DFT results

r2SCAN+U+rVV10 gives Rb2MnSnI6 (R-3) a magnetic moment of 0.0 μB per atom. DFT (r2SCAN) gives Li2AgPbF8 (Cmmm) a magnetic moment of 0.0 μB per atom.